Calculated properties

DFT (PBEsol) predicts that ZrSi2O6 [C2] has an E_form of -2.97 eV atom⁻¹.
DFT (PBEsol) predicts that CoPtNiSi6 [P3m1] has an E_form of -0.52 eV atom⁻¹.